compound; space group; case; theory; remark; ε(0)
tetragonal FrRbNa2OBr2; I4mm; -; DFT (r2SCAN); -; 6.6
Sr2InRh3O8; R3m; -; DFT (PBEsol); doubtful; 11.8
rhombohedral RbTlBa2Br6; R3; same cell size and shape as KTlBa2Br6; DFT (PBEsol); -; 7.0
orthorhombic Cs4Au2PSb; Amm2; -; DFT (PBEsol); doubtful; 14.5